Within r2SCAN+U+rVV10, KVSbI6 in P312 is found to have an average QTAIM charge of K of 0.83 e, an average QTAIM charge of V of 1.24 e, an average QTAIM charge of Sb of 1.08 e and an average QTAIM charge of I of -0.52 e. Within r2SCAN+rVV10, C₁₉H₁₆N₂ in P1̄ is found to have an average QTAIM charge of C of 0.09 e, an average QTAIM charge of H of 0.07 e and an average QTAIM charge of N of -1.35 e.